DFT results

Compound	Symmetry	System	Functional	Remark	Result
Au2AgAl	Immm, orthorhombic	-	DFT-HSE06	without LO-TO splitting	highest phonon wavenumber at q = 0 (without LO–TO splitting) 237 cm⁻¹
LiSb3O4Cl2	Amm2	+2% biaxial strain in the (100) plane	DFT-PBEsol	-	total energy per atom referenced to zero strain 5.219 meV/atom; mean in-plane stress (negative in compression) 2.439 GPa
Mg2SeCl2	P-3m1, trigonal	-	PET-OMAD-S+D3(BJ) (machine-learned potential)	-	softest optical mode frequency at q = 0 (negative if unstable) 101.7 cm⁻¹; lattice thermal conductivity at room temperature, averaged over x, y and z 4.534 W/m·K; lattice thermal conductivity κ_⊥ (normal to c) at room temperature 6.128 W/m·K; κ_ph ∥ c at room temperature 1.346 W/m·K; Tr(κ_L)/3 at room temperature with zero isotopic mass variance 4.630 W/m·K
ZnSnF6	Fm-3m	-	DFT-r2SCAN	without LO-TO splitting	highest phonon wavenumber at q = 0 (without LO–TO splitting) 655 cm⁻¹